Computed values

| Crystal | Functional | Remark | Result |
|---|---|---|---|
| a-SiON (41 at.% Si, 13 at.% O and 46 at.% N) | r2SCAN with HSE06's shift | a learned potential made the glass | theoretical optical gap E_opt from Tauc extrapolation 4.70 eV; RI at 633 nm 1.918 |
| a-Hf-La-O (cation ratio Hf:La = 92:8) | r2SCAN with HSE06's shift | a learned potential made the glass | theoretical optical gap E_opt from Tauc extrapolation 5.32 eV; RI at 633 nm 2.107 |
| amorphous lanthanum barium oxide (La₀.₆₆Ba₀.₃₄O₁.₃₃) | r2SCAN with HSE06's shift | a learned potential made the glass | theoretical optical gap E_opt from Tauc extrapolation 4.43 eV; RI at 633 nm 2.013 |
| a-Se-Sb-Ge (26 at.% Sb and 18 at.% Ge, balance Se) | r2SCAN with HSE06's shift | a learned potential made the glass; this method failed a lab check: Tauc gap, between like materials | theoretical optical gap E_opt from Tauc extrapolation 1.22 eV |
| amorphous hafnium yttrium tantalum oxide (Hf₀.₅₆Y₀.₃₄Ta₀.₁O₁.₈₈) | r2SCAN with HSE06's shift | a learned potential made the glass | theoretical optical gap E_opt from Tauc extrapolation 5.12 eV; RI at 633 nm 2.072 |
| a-Te-As-In (38 at.% As and 12 at.% In, balance Te) | r2SCAN with HSE06's shift | a learned potential made the glass; this method failed a lab check: Tauc gap, between like materials | theoretical optical gap E_opt from Tauc extrapolation 0.745 eV |
| amorphous titanium aluminum oxide (Ti₀.₅₆Al₀.₄₄O₁.₇₈) | r2SCAN with HSE06's shift | a learned potential made the glass | theoretical optical gap E_opt from Tauc extrapolation 4.18 eV; RI at 633 nm 2.128 |
| a-SiZrAlCaON (25.2 at.% Si, 6.4 at.% Zr, 3.4 at.% Al, 2.6 at.% Ca, 44.9 at.% O and 17.4 at.% N) | r2SCAN with HSE06's shift | a learned potential made the glass | theoretical optical gap E_opt from Tauc extrapolation 4.58 eV; RI at 633 nm 1.815 |
| amorphous Hf70Ta30 oxide | r2SCAN with HSE06's shift | a learned potential made the glass | theoretical optical gap E_opt from Tauc extrapolation 4.90 eV; RI at 633 nm 2.085 |
| amorphous hafnium silicon titanium aluminum oxide (Hf₀.₅₁Si₀.₂₅Ti₀.₁₉Al₀.₀₅O₁.₉₇₅) | r2SCAN with HSE06's shift | a learned potential made the glass | theoretical optical gap E_opt from Tauc extrapolation 4.50 eV; RI at 633 nm 1.967 |
| a-Al-Hf-Si-O (cation ratio Al:Hf:Si = 86:7:7) | r2SCAN with HSE06's shift | a learned potential made the glass | theoretical optical gap E_opt from Tauc extrapolation 5.92 eV; RI at 633 nm 1.714 |
| a-SiAlON (29.4 at.% Si, 7.8 at.% Al, 47.1 at.% O and 15.7 at.% N) | r2SCAN with HSE06's shift | a learned potential made the glass | theoretical optical gap E_opt from Tauc extrapolation 5.75 eV; RI at 633 nm 1.628 |
| amorphous Si50Al40Ti10 oxide | r2SCAN with HSE06's shift | a learned potential made the glass | theoretical optical gap E_opt from Tauc extrapolation 4.48 eV; RI at 633 nm 1.635 |
| amorphous Al75Si25 oxide | r2SCAN with HSE06's shift | a learned potential made the glass | theoretical optical gap E_opt from Tauc extrapolation 5.83 eV; RI at 633 nm 1.643 |
| amorphous aluminum hafnium yttrium oxide (Al₀.₆₄Hf₀.₂₆Y₀.₁O₁.₆₃) | r2SCAN with HSE06's shift | a learned potential made the glass | theoretical optical gap E_opt from Tauc extrapolation 5.82 eV; RI at 633 nm 1.823 |
| amorphous lanthanum hafnium oxide (La₀.₆₂Hf₀.₃₈O₁.₆₉) | r2SCAN with HSE06's shift | a learned potential made the glass | theoretical optical gap E_opt from Tauc extrapolation 5.21 eV; RI at 633 nm 2.068 |
| amorphous titanium tantalum oxide (Ti₀.₅₃Ta₀.₄₇O₂.₂₃₅) | r2SCAN with HSE06's shift | a learned potential made the glass | theoretical optical gap E_opt from Tauc extrapolation 4.26 eV; RI at 633 nm 2.234 |
| a-Te-Ge-Se (30 at.% Ge and 24 at.% Se, balance Te) | r2SCAN with HSE06's shift | a learned potential made the glass; this method failed a lab check: Tauc gap, between like materials | theoretical optical gap E_opt from Tauc extrapolation 0.778 eV |
| a-Hf-Al-Zr-O (cation ratio Hf:Al:Zr = 77:15:8) | r2SCAN with HSE06's shift | a learned potential made the glass | theoretical optical gap E_opt from Tauc extrapolation 5.46 eV; RI at 633 nm 2.062 |
| amorphous tantalum aluminum hafnium oxide (Ta₀.₄₈Al₀.₂₇Hf₀.₂₅O₂.₁₀₅) | r2SCAN with HSE06's shift | a learned potential made the glass | theoretical optical gap E_opt from Tauc extrapolation 4.83 eV; RI at 633 nm 2.019 |
| amorphous Sn67Si25W8 oxide | r2SCAN with HSE06's shift | a learned potential made the glass | theoretical optical gap E_opt from Tauc extrapolation 3.20 eV; RI at 633 nm 1.927 |
| a-Si-Sr-O (cation ratio Si:Sr = 92:8) | r2SCAN with HSE06's shift | a learned potential made the glass | theoretical optical gap E_opt from Tauc extrapolation 7.21 eV; RI at 633 nm 1.490 |
| a-Hf-La-Zr-O (cation ratio Hf:La:Zr = 77:15:8) | r2SCAN with HSE06's shift | a learned potential made the glass | theoretical optical gap E_opt from Tauc extrapolation 5.45 eV; RI at 633 nm 2.078 |
| amorphous hafnium zirconium aluminum yttrium oxide (Hf₀.₄₉Zr₀.₂₂Al₀.₁₆Y₀.₁₃O₁.₈₅₅) | r2SCAN with HSE06's shift | a learned potential made the glass | theoretical optical gap E_opt from Tauc extrapolation 5.35 eV; RI at 633 nm 2.049 |